Computed values

formula & space group & functional & result \\
\hline
Ba$_8$RhAu$_2$ & C2/m & r2SCAN+rVV10 & field gradient Vzz (Rh) 3.14 ×10²¹ V/m²; field gradient's asymmetry (Rh) 0.08 \\
MgHf2Pd3 & P4/mmm & r2SCAN & field gradient Vzz (Mg) -0.24 ×10²¹ V/m²; field gradient's asymmetry (Mg) 0.00; quadrupole coupling size (Mg) 1.18 MHz; highest NQR line (Mg) 0.353 MHz; field gradient Vzz (Hf) 0.29 ×10²¹ V/m²; field gradient's asymmetry (Hf) 0.00 \\